First-principles data

When C4H12Br2CuN20 [#104] (on the lattice of C4H12Cl2CuN20) is calculated with DFT-LDA, the magnetic moment is 0.03 μB per atom. When ReTe2Cl12 [P-1] (+2.4% uniaxial strain along [001]) is calculated with r2SCAN+rVV10, the lattice constant a is 6.431 Å, the lattice constant b is 6.910 Å, the lattice constant c is 10.81 Å, the density is 3.539 g/cm³, the mean distance to the nearest neighbour is 2.346 Å and the shortest distance from Re to its first shell of neighbours is 2.356 Å. When V6AgAu [Pm-3] is calculated with DFT-LDA, the computed band gap is 0.00 eV. We ran DFT (PBEsol) on MgSiAsP [Cc] (P1 order with 67% unlike pairs) and found that its energy relative to the I212121 order is -2.741 meV/atom. When Fr2HfF6 [P-3m1] is calculated with SG4, the formation energy is -3.37 eV per atom. We ran WC on IrRuO3 [#221] and found that its computed band gap is 0.00 eV. We ran r2SCAN meta-GGA on Mg4Pt2GaSn [#187] (+1% uniaxial strain along [1-100], other dimensions held) and found that its mean distance to the nearest neighbour is 2.683 Å, its shortest distance from Pt to its first shell of neighbours is 2.601 Å and its longest distance from Pt to its first shell of neighbours is 3.044 Å. We ran r2SCAN meta-GGA on dicobalt carbide (Co2C) [#58] and found that its density of states within about 0.2 eV of the Fermi level is 0.899 states/eV per atom. When Hf3RuCo2 [#164] is calculated with PBEsol+DMFT, the largest lasting moment of a d shell in the paramagnet is 0.654 μB, the largest instantaneous moment of a d shell is 1.519 μB and the mass enhancement of the quasiparticles is 1.788. We ran DFT (PBEsol) on YAu3O6 [#12] and found that its lowest optical phonon at the zone centre (negative if imaginary) is 73.36 cm⁻¹. When LiZrPdIn [#129] (on the lattice of LiZrNiIn) is calculated with PBEsol+DMFT, the computed band gap is 0.00 eV. When VTaGe [#139] is calculated with r2SCAN meta-GGA, the formation energy is -0.15 eV per atom. We ran DFT (PBEsol) on Sn8Si7C [#160] and found that its formation energy is 0.31 eV per atom. We ran DFT (PBEsol) on Ni3Co2 [#65] and found that its density of states within about 0.2 eV of the Fermi level is 1.238 states/eV per atom, its spin polarisation near the Fermi level is -73.10 % and its largest spin moment on one atom is 1.737 μB. When La4GeAsTe2 [#10] is calculated with DFT (PBEsol), the density of states within about 0.2 eV of the Fermi level is 0.336 states/eV per atom. When PbGeBr4 [#5] is calculated with rVV10, the volume is 33.0 Å³ per atom.